r²SCAN run on Sc2CO (R-3m) finished: specific surface energy of the easiest face in its most favourable termination = 1.29 J/m2, work function ϕ of the energetically favoured termination of the easiest-to-form crystal face = 3.30 eV
r²SCAN+rVV10 run on Zr2Te3 (R-3) finished: specific surface energy of the easiest face in its most favourable termination = 0.53 J/m2, work function ϕ of the energetically favoured termination of the easiest-to-form crystal face = 4.54 eV
r²SCAN run on In3Sc10Te3 (P-62m) finished: specific surface energy of the easiest face in its most favourable termination = 0.51 J/m2
r²SCAN run on Cu3Zr3O (Fd-3m) finished: specific surface energy of the easiest face in its most favourable termination = 1.60 J/m2, work function ϕ of the energetically favoured termination of the easiest-to-form crystal face = 4.00 eV
r²SCAN+rVV10 run on YCoC (P42/mmc) finished: specific surface energy of the easiest face in its most favourable termination = 1.49 J/m2, work function ϕ of the energetically favoured termination of the easiest-to-form crystal face = 3.04 eV
r²SCAN run on Sc6Cd5Al (Cmmm) finished: specific surface energy of the easiest face in its most favourable termination = 1.23 J/m2, work function ϕ of the energetically favoured termination of the easiest-to-form crystal face = 4.00 eV
r²SCAN+rVV10 run on ScAlB4 (P6/mmm) finished: specific surface energy of the easiest face in its most favourable termination = 1.70 J/m2
GGA-PBEsol run on AlCo2Y2 (Immm) finished: specific surface energy of the easiest face in its most favourable termination = 0.92 J/m2